DFT results

compound, symmetry, system, method, remark, result
low-density amorphous InGaZnO4 (5.24 g/cm³), -, "O atom (bonded to 2 Ga and 2 Zn; 3.87 Å from the defect) at an O vacancy (charge +2; the missing O was bonded to 1 Ga and 3 Zn; nearest metals Zn at 1.8 Å, Ga at 2.0 Å, Zn at 2.8 Å, Zn at 2.8 Å and In at 3.5 Å)", HSE06 on r2SCAN geometries, such values missed their lab check; a learned potential made the glass; includes a lasting rearrangement of the glass, C_Q (e²qQ/h) of ¹⁷O 2.78 MHz
amorphous WO3 with 4.1 OH/nm² (model of the native oxide on W), -, "reaction HfCp(OMe)3 → Hf(C5H5)(OMe)2* + OMe* (HfCp(OMe)3 = (cyclopentadienyl)trimethoxohafnium), 1.46 nm² cell, gas at 10 Pa", transition-state theory on optB88-vdW//r2SCAN+rVV10, "r2SCAN+rVV10 missed its lab check on sticking probabilities; a lower path may exist; a structure isn't fully relaxed; one patch of a glass that a learned potential made; other bonds change too; the adsorbed molecule has a nearly broken bond; the product can fall back, so it assumes a further step that takes 1 s; with estimated vibrations", "log10 of the net rate per site in s⁻¹ at 150 °C, ignoring competing reactions -2.9; log10 of the net rate per site in s⁻¹ at 250 °C, ignoring competing reactions -3.1; log10 of the net rate per site in s⁻¹ at 350 °C, ignoring competing reactions -5.6; log10 of the net rate per site in s⁻¹ at 450 °C, ignoring competing reactions -7.4"
amorphous In-Ga-Zn-O (In:Ga:Zn = 3:1:2), -, "O atom (bonded to 1 In, 1 Ga and 2 Zn; 2.79 Å from the defect) at interstitial H (charge +1; as a hydroxyl; nearest metals Zn at 2.3 Å, Zn at 2.3 Å, In at 2.6 Å, In at 2.9 Å and In at 3.0 Å)", r2SCAN meta-GGA, such values missed their lab check; a learned potential made the glass, C_Q (e²qQ/h) of ¹⁷O -2.67 MHz; quadrupolar asymmetry parameter ηQ 0.87
isolated Ru adatom on W(110) whose top layer contains Ge at a fraction of 1/4, -, -, DFT (PBEsol), not checked against measurements; the added element's arrangement is assumed, hopping barrier along the easiest diffusion direction 0.869 eV; activation barrier for atomic exchange between the adatom and the surface layer 0.214 eV
Rh_3 cluster adsorbed on Pt(111), -, "lowest form found, unreacted with the surface", r2SCAN+rVV10, this method missed its lab check; includes a change of the slab's own moment; the program warned about an electronic state, "energy gain per atom on clustering of isolated adatoms (positive if clustering is favourable) 0.55 eV; adatom detachment energy (one atom, final state an isolated adatom) 0.94 eV; E_form per atom (vs. bulk metal) 1.07 eV; per-atom atomization energy of the supported cluster, to free atoms and the bare surface 4.72 eV"
zinc-blende aluminum monophosphide, F-43m, "C atom occupying a P lattice site, charge -1, no free-carrier scattering, 1e20 defects/cm³", PBEsol (partly with r2SCAN force constants) + T-matrix and Boltzmann transport, the same calculation in r2SCAN missed its lab check on dopants that give free carriers, mean phonon-defect scattering rate τ⁻¹ at 1 THz from the mass perturbation VM alone 0.020 ns⁻¹; mean phonon-defect scattering rate τ⁻¹ at 1.5 THz from the mass perturbation VM alone 0.11 ns⁻¹; mean phonon-defect scattering rate τ⁻¹ at 2 THz from the mass perturbation VM alone 0.37 ns⁻¹; mean phonon-defect scattering rate τ⁻¹ at 3 THz from the mass perturbation VM alone 3.0 ns⁻¹; mean phonon-defect scattering rate τ⁻¹ at 4 THz from the mass perturbation VM alone 13 ns⁻¹; mean phonon-defect scattering rate τ⁻¹ at 6 THz from the mass perturbation VM alone 34 ns⁻¹
LaRe2Si2, Imma, "r2SCAN structure, axes a < b < c", r2SCAN + spin-orbit coupling + Boltzmann transport with a constant mean free path, the same calculation in r2SCAN missed its lab check; so anisotropic that a polycrystal's value can lie far from the mean, apparent carrier concentration from the magnitude of the mean Hall coefficient at 295 K 16.5 ×10²² cm⁻³; Hall mobility per nanometre of carrier mean free path (T = 295 K) 0.110 cm2/V·s
a-InGaO (In:Ga = 3:1), -, "O atom (bonded to 4 In at 2.09 to 2.31 Å) (the lower in coupling of 2 such), defect-free, quenched sample 1", HSE06 on r2SCAN geometries, such values missed their lab check; a learned potential made the glass, C_Q (e²qQ/h) of ¹⁷O 2.26 MHz
the reaction SiCl3N(CH3)2* → SiCl2N(CH3)2* + Cl* on Co/Si-terminated CoSi2(110), -, -, harmonic transition-state theory on optB88-vdW//rev-vdW-DF2, the same calculation in rev-vdW-DF2 missed its lab check on barriers, "base-10 logarithm of the forward reaction rate constant in s⁻¹ at 200 °C 6.0; base-10 logarithm of the forward reaction rate constant in s⁻¹ at 300 °C 6.9; base-10 logarithm of the forward reaction rate constant in s⁻¹ at 400 °C 7.5; log10 kb (s⁻¹ per site, unit coverages) at 300 °C 0.8; log10 of the reactive sticking coefficient at 300 °C -3.5"
"Pd adatom on a free-standing 1T-TiS2 monolayer with a nearest-neighbour S divacancy across the layer, one vacancy in the top and one in the bottom face", -, -, rev-vdW-DF2 on r2SCAN+rVV10 geometries, the same calculation in r2SCAN+rVV10 missed its lab check; includes a lasting relaxation of the sheet; the empty opening is metastable, "adsorption energy at the most stable site, relative to the isolated atom (positive = bound) 3.74 eV; ETS − E_free atom for penetration through the sheet -3.20 eV; energy relative to an adatom on the pristine sheet at its deepest site -0.34 eV; energy of the penetration transition state referenced to the adatom on the pristine sheet 0.21 eV"
Co(0001) (clean surface), -, "reaction MoO2Cl2 → MoOCl2* + O* at a full inhibitor layer of butanethiol (bound by BuSH → C4H9S* + ½ H2; 6.1 per nm²), 1.47 nm² cell", r2SCAN+rVV10, "the inhibitors move aside, over an unknown barrier", atoms-in-molecules (AIM) charge of the reacting Co atom at the transition state 0.38 e; atoms-in-molecules (AIM) charge of the reacting Mo atom at the transition state 1.55 e; atoms-in-molecules (AIM) charge of the reacting O atom at the transition state -1.07 e
β-ZrF4 (-111) facet, -, "reaction Zr* + 4 F* + CO(g) → Zr vacancy + ZrF4(CO)(g) at a top Zr atom (originally bonded to 6 F), 1.80 nm² cell", r2SCAN+rVV10, not checked against measurements, "overall reaction energy, normalised to the number of atoms removed 2.40 eV"
SiGe (F-43m) with N on 1.56% of the Si sites (3.7×10²⁰ cm⁻³), -, "ordered alloy, periodic array of neutral dopants, at the undoped r2SCAN lattice, no spin-orbit coupling", TASK on r2SCAN geometries, not checked against measurements, "CB velocity ratio (doped/undoped, corrected for zone folding, at the EF expected for 1 e⁻ per dopant) 0.93; Bloch spectral weight of the unfolded CB where EF would lie if each dopant donated one electron 87 %; relative N weight in conduction-band states at the one-electron-per-dopant filling level 2.2 %; host CB weight on the substitution site before doping (at EF for one electron per dopant) 0.7 %"
Zr5Pd9P7, Amm2, "r2SCAN structure, axes a < c < b", PBEsol + Boltzmann transport with a constant relaxation time, the same calculation in r2SCAN missed its lab check on Hall coefficients for a constant mean free path; a component's sign depends on the scattering that is assumed, "normal Hall coefficient at 295 K (low field along a, negative for n-type conduction) -3.74 ×10⁻¹⁰ m³/C; ordinary Hall coefficient R0 at 295 K in a weak field parallel to b (negative for electron-like carriers) -5.89 ×10⁻¹⁰ m³/C; low-field ordinary Hall coefficient RH at 295 K for B ∥ c 52.8 ×10⁻¹⁰ m³/C; ordinary Hall coefficient R0 in the weak-field limit at 295 K, averaged over directions (negative for electron-like carriers) 14.4 ×10⁻¹⁰ m³/C"
α-Al2O3, R-3c, interstitial Fe, r2SCAN with HSE06 band edges, a lower state may be missing; less sure for a partly filled d or f shell; the host's gap may be too narrow, double donor level (2+/+) above Ev 4.96 eV; double donor level (2+/+) below Ec 3.15 eV; donor level (+/0) above Ev 6.53 eV; donor level (+/0) below Ec 1.58 eV; transition level (0/2−) above Ev 7.65 eV; transition level (0/2−) below Ec 0.46 eV
S-decorated interface (8.1 S/nm²) between two L1_2-phase Al3Sc(111) crystals, -, "listed from the bottom up, close-packed rows parallel, the two leads aligned", r2SCAN meta-GGA, an idealized interface, Q_Bader/A of the S -13.2 e/nm²
the reaction MoO2Br2* + Si* → MoO2Br* + SiBr* on Si-terminated hexagonal MoSi2(10-11), -, -, rev-vdW-DF2, this method puts whole depositions too far uphill, ΔrE for separately adsorbed species -0.26 eV
Ru at the Σ19 (116)[1-10] symmetric tilt grain boundary in bcc Mo, -, "most stable site, one solute atom per 0.61 nm²", r2SCAN meta-GGA, -, closest Ru-Mo separation at the solute atom 2.51 angstrom; net atomic charge of the Ru solute (Bader) -1.04 e; Voronoi polyhedral volume of the Ru solute atom 14.3 Å³
CNH2 on the Al/Co-terminated (110) surface of CoAl, -, -, rev-vdW-DF2, -, nearest-neighbour C_ads–Co_surf distance 1.84 angstrom; nearest-neighbour C_ads–Al_surf distance 2.44 angstrom; d_C–N of the adsorbed species 1.34 angstrom; d_N–H of the adsorbed species 1.02 angstrom
La_Hf–V_O pair at the 180° (010) DW in polar o-phase HfO2 (Pca2_1), -, "with the tetragonal pattern reversed and the polar layers in register, which is locally Pbca, charge +1, defect at (0, 0, 0) and (0.25, -0.25, -0.25) of the non-polar parent's cell, 3-fold O site, one defect per 53 Å² of wall, wall moving with oxygen crossing the cation plane", r2SCAN on r2SCAN+rVV10 geometries, not checked against measurements, pristine-wall migration barrier for the same area of wall 0.856 eV
"dissociative electron ionisation of an isolated ZrCl2I molecule into ZrCl2⁺, atomic iodine and 2 outgoing electrons", -, -, r2SCAN-D4//ωB97X-D3(BJ), not checked against measurements, minimum energy thermochemically required for the reaction at 0 K 11.00 eV
monoclinic HfO2, P21/c, "Cr on Hf's site, net spin 1 μB at charge +1 and 2 μB at charge 0", HSE06 hybrid DFT, the host also self-traps holes; such energies were too low in their lab check, vertical absorption energy for exciting a valence band electron to the defect at charge +1 1.99 eV
D019 Al3Y, P63/mmc, "(0001) top surface, current in that plane and perpendicular to [11-20], single crystal with fully diffuse surfaces", r2SCAN + a Boltzmann size-effect model, not checked against measurements; its bulk resistivity comes from a calculation that missed its lab check, electrical resistivity as a 5 nm thin film at 295 K 53.0 μΩ-cm; electrical resistivity as a 10 nm thin film at 295 K 37.9 μΩ-cm; electrical resistivity as a 20 nm thin film at 295 K 29.9 μΩ-cm
gas-phase dissociative ionization e⁻ + MoCp2F2 → MoCpF2 + Cp⁺ + 2 e⁻, -, -, r2SCAN-D4//ωB97X-D3(BJ), not checked against measurements; a ground state's spin is unsure, minimum energy thermochemically required for the reaction at 0 K 10.65 eV
gas-phase reaction PMe2(vinyl) → PMe2 + vinyl, -, -, a collision-limit estimate on ωB97M(2)//PBE0-D3(BJ), not checked against measurements, upper-limit estimate of log10(k∞ / s⁻¹) at T = 200 °C -19.7; upper-limit estimate of log10(k∞ / s⁻¹) at T = 300 °C -12.9; upper-limit estimate of log10(k∞ / s⁻¹) at T = 400 °C -8.2
diamond cubic Si, Fd-3m, "C on Si's site next to Zn on Si's site, net spin 1 μB at charge -1 and 0 μB at charge -2", DD-r2SCAN, "the carrier changes its orbital on the way; such barriers missed their lab check, and real ones can be far lower", "Eb,n (classical, CC diagram, q = -1 before capture) 0.15 eV; electron capture barrier from Marcus theory (initial charge state -1) 0.21 eV; hole capture barrier from Marcus theory (initial charge state -2) 0.45 eV"
amorphous In-Ga-Zn oxide (In:Ga:Zn = 5:1:6), -, "O atom (bonded to 4 Zn at 1.89 to 2.09 Å), defect-free, quenched sample 3", r2SCAN meta-GGA, such values missed their lab check; a learned potential made the glass, C_Q (e²qQ/h) of ¹⁷O -2.83 MHz; quadrupolar asymmetry parameter ηQ 0.55
"3-hexyne adsorbed on dried amorphous SiO2, with strained, exposed Si and 1.4 free OH per nm²", -, "coverage 0.69 per nm², intact", r2SCAN+rVV10, "this method missed its lab check; one small patch, and a learned potential made the glass; the surface is metastable, as it has a lower form; at best metastable, as a reacted form is lower in r2SCAN+rVV10", Ead (negative values indicate attraction to the surface) -0.87 eV
an extra Cu atom in amorphous AlN, -, mean over cells' lowest sites, DD-PBE0 on r2SCAN geometries, "not checked against measurements; a learned potential made the glass; a charge between them is left out, as it didn't stay on the guest", transition level (+/−) above Ev 2.90 eV
gaseous trimethyl(methylcyclopentadienyl)platinum (Pt(MeCp)Me3), -, "C atom (bonded to H, 2 C and Pt; C-C 1.43 Å, C-Pt 2.33 Å; one of 2 alike), isolated molecule", RPBE ΔSCF on r2SCAN+rVV10 geometries, "its lab check passed, but lacked some of these elements", C 1s photoelectron peak position on a vacuum-referenced binding-energy scale calibrated with one experimental line 289.91 eV; C 1s core-level shift with respect to C bound to 4 H atoms in gaseous CH4 -0.93 eV
single Ti-for-Rh substitution 2.3 Å under the mixed Al–Rh termination of RhAl(110), -, -, BEEF-vdW on rescaled rev-vdW-DF2 geometries, the same calculation in rev-vdW-DF2 missed its lab check on pure metals, "reaction energy ΔE for host + Ti(s) → Ti-substituted host + Rh(s) 1.58 eV; impurity segregation energy, E(this site) − E(same site type 4.3 Å deep) -0.78 eV"
CF2O(a) → CFO(a) + F(a) on the Cu(111) facet, -, -, harmonic transition-state theory on r2SCAN+rVV10//rev-vdW-DF2, the same calculation in rev-vdW-DF2 missed its lab check on barriers, "base-10 logarithm of the forward reaction rate constant in s⁻¹ at 200 °C 9.3; base-10 logarithm of the forward reaction rate constant in s⁻¹ at 300 °C 9.6; base-10 logarithm of the forward reaction rate constant in s⁻¹ at 400 °C 9.8; log10 kb (s⁻¹ per site, unit coverages) at 300 °C 3.7; log10 of the reactive sticking coefficient at 300 °C -3.3"